Crystal & Space group & Functional & c-axis unscreened plasma energy [eV] & Direction-averaged ρλ [10⁻¹⁶ Ω m²] & Basal-plane resistivity scaling figure of merit (ρ0λ) [10⁻¹⁶ Ω m²] & ρ0λ along c [10⁻¹⁶ Ω m²] & Mixing energy relative to ScRu and AlRu in the Pm-3m structure [meV atom⁻¹] & Isotropic Poisson ratio (VRH) \\
\hline
trigonal ScAl2Ru3 & P-3m1 & GGA-PBE & 3.829 & 10.50 & 9.274 & 14.26 & 7.628 & 0.311 \\